Calculated properties

RhNi3 in I4/mmm / optB86b-vdW / density of states within about 0.2 eV of the Fermi level: 1.494 states/eV per atom / mean Fermi velocity: 2.301 10⁵ m/s / spin polarisation near the Fermi level: -30.45 % / largest spin moment on one atom: 0.672 μB